Computed values

PBEsol on HSE06 geometries predicts that P on Si's site next to Sc on Si's site in 4H-SiC [P63mc] (4H polytype, charge +1, spin 1/2, on the quasi-cubic site of Si and the quasi-cubic site of Si, about C1 symmetry, nucleus: Sc with 5 C at 2.09 to 2.93 Å, part of the defect, 2.15 Å from the atom with the most spin) (remark: transition-metal guests' couplings missed their lab check; rough, as it's sensitive to the k-mesh) has an isotropic ⁴⁵Sc hyperfine coupling a of -9.71 MHz and an axial ⁴⁵Sc hyperfine coupling b (A∥ = a + 2b) of 23.7 MHz.